TiSi2 (Cmcm), F migration by the interstitial mechanism, in the slowest direction, along [010] by RPBE + harmonic transition-state theory on rescaled r2SCAN geometries and vibrations (remark: not checked against measurements; most of the impurity would be trapped at vacancies, so a measured diffusivity would be lower) -> base-10 logarithm of the diffusivity D (m²/s) at 100 °C -14.0, base-10 logarithm of the diffusivity D (m²/s) at 400 °C -10.3, base-10 logarithm of the diffusivity D (m²/s) at 800 °C -8.8, diffusion E_a (local Arrhenius slope, 400 °C) 0.59 eV, log₁₀[D₀/(m² s⁻¹)] at 400 °C -5.9
pristine Cu2O(111), ordered monolayer of the thiol C11H25NS (R-SH → RS* + H*, R = 11-aminoundecyl, H* on a surface anion), grafting density 3.23 molecules/nm², 1 per simulation cell by optB88-vdW on rev-vdW-DF2 geometries (remark: not checked against measurements; a non-stoichiometric surface may be more stable; includes a rearrangement of the surface) -> average reaction energy per adsorbate (uncoated surface and gas as reference, negative = favourable) -3.00 eV
monoclinic HfO2 (No. 14), hafnium-site ruthenium, M_tot = 2 μ_B at q = 0, M_tot = 1 μ_B at q = -1 by r²SCAN (remark: such values missed their lab check) -> photoluminescence linewidth at 0 K for recombination of a conduction-band electron with the defect in charge state 0 0.50 eV
wurtzite GaN doped with 45.8% Sc on the cation sites, cell relaxed to zero stress, single Ga26Sc22N48 SQS, all units switched together via the layered hexagonal phase by r²SCAN -> P_s = ΔP/2 along the c axis 108.4 μC/cm2